gaseous Ti(NEtMe), name: (ethylmethylamido)titanium by CCSD(T)//ωB97X-D3(BJ) (remark: not checked against measurements; a ground state's spin is unsure) → ionization energy without geometry relaxation 5.96 eV, adiabatic ionization potential with rearrangement of the cation 5.61 eV, vertical electron affinity 0.73 eV, AEA 0.85 eV
amorphous InGaZnO4 (cooled at 270 K/ps), hydroxyl's H at an O vacancy holding two H (charge +2) by LAK on r²SCAN geometries (remark: such values missed their lab check, which had only other elements; a learned potential made the glass; some sites include a lasting rearrangement of the glass) → arithmetic mean of the ²H C_Q magnitudes at 8 sites 0.251 MHz, magnitude of the ²H NQCC C_Q, lowest of 8 sites 0.219 MHz, ²H C_Q magnitude (max. of 8 sites) 0.267 MHz, 1σ variation over 8 sites in the unsigned ²H NMR quadrupolar coupling C_Q 0.020 MHz
planar-constrained hexagonal h-GaN with 4.17% of the cations replaced by B, no applied stress, one SQS realization with cell contents Ga46B2N48 by PBEsol (remark: not checked against measurements) → lattice parameter a 3.258 Å, c 4.857 Å
bixbyite In2O3 (Ia-3, #206), yttrium substituting for indium, minimum-energy configuration at every charge state by HSEsol (remark: not checked against measurements) → defect relaxation volume for q = 0 4.5 Å^3, lower bound over defect orientations of the formation energy change per unit tensile biaxial strain in the (001) plane, defect charge 0 -58 meV/%, (dE_f/dε_∥)_max over orientations, (001) biaxial strain, tension positive, q = 0 -45 meV/%, rate of change of the formation energy with uniaxial-stress tensile strain along [110], q = 0, lowest value over orientations -32 meV/%, strain derivative of the defect formation energy for uniaxial stress along [110] (tensile strain positive), charge state 0, maximum over defect orientations 1 meV/%
amorphous SiO2 structure of typical density obtained via bond-switching moves, one CO2 molecule, min.-energy site, 1 cell, d(center–nearest atom) = 2.68 Å in pristine glass, min. contact d(C···O) = 2.73 Å by PBE0-D3(BJ) on r²SCAN+rVV10 geometries (remark: not checked against measurements; the glass is a bond-switching model) → dissolution energy (referenced to the free gas, negative if favorable) -0.42 eV
antipolar orthorhombic (Pbca) ZrO2 with La on 12.5% of the cation sites and compensating vacancies on 3.12% of the O sites, with the dopants filling adjacent cation planes in turn, normal to the polar phase's c axis, Zr28La4O62 supercell, zero stress by r²SCAN+rVV10 (remark: the antipolar phase is strongly distorted) → cell volume divided by the number of cation sites 34.93 Å^3
HfO2 in the polar orthorhombic Pca2_1 structure with Ta replacing 12.5% of the cations and 3.12% of the cation sites left empty for charge compensation, no applied stress, one SQS realization with cell contents Hf27Ta4O64 by r²SCAN+rVV10 → mass density 10.399 g cm⁻³, effective polar optical phonon frequency 302 1/cm
Si0.5Ge0.5(100), with OH on each dimer's Si and H on its Ge, on alternate sides of the row, etch step (*Ge)(*GeH)(*Si)Si(OH) + HBr(g) → (*Ge)(*GeH)SiBr(OH) + *SiH (HBr breaking the Si-Si back bond), at the Si that starts bonded to O at 1.66, Si at 2.36, Ge at 2.40 and Ge at 2.47 Å, whose 2.36 Å bond breaks, 1.22 nm² cell by r²SCAN+rVV10 (remark: its k-points omit Γ, so the gap may be too wide; one random arrangement of the alloy) → position of the slab's highest filled level prior to reaction, with the vacuum level set to zero -4.73 eV, E_LUMO (slab, before reaction, vs. vacuum) -3.24 eV